crystal, space group, case, method, remark, energy of formation [eV]
cubic TiPdPb, #216, "neutral antisite lead on the palladium sublattice, 24-atom cell, from the pure elements", PET-OMat-S+D3(BJ) (machine-learned potential), -, 4.0
monoclinic La₃Ag₅Zn₆, #12, "neutral carbon interstitial, 28-atom cell, from the pure elements", PBEsol, -, 2.0
Ti2Pt2S3Se5, Pm, "neutral Pt vacancy (site 2 of 2), 24-atom cell, from the pure elements", r2SCAN+D3(BJ)-ATM+SOC, doubtful: it includes the strain energy of another functional's geometry, 4.0
tetragonal ScZrTaO₆, #102, "neutral antisite zirconium on the tantalum sublattice, 36-atom cell, from the pure elements", r2SCAN+rVV10, doubtful: it includes the strain energy of another functional's geometry, 1.3
Ga6Ge5, R-3c, "neutral Ga interstitial, 44-atom cell, Ga-rich", PBEsol, -, 1.5
monoclinic Ti₃SiO₈, #8, "neutral titanium-site vacancy (4-fold site), 36-atom cell, from the pure elements", HSE06, doubtful: it includes the strain energy of another functional's geometry, 16.0
rhombohedral Sb₄Se₃, #166, "neutral antimony-site vacancy (3-fold site), 28-atom cell, Sb-rich", r2SCAN+D3(BJ), -, 1.8
hexagonal Mg₁₄CuAl, #187, "neutral antisite aluminum on the magnesium sublattice (next to 12 Mg), 48-atom cell, from the pure elements", HSE06, doubtful: it includes the strain energy of another functional's geometry, -0.1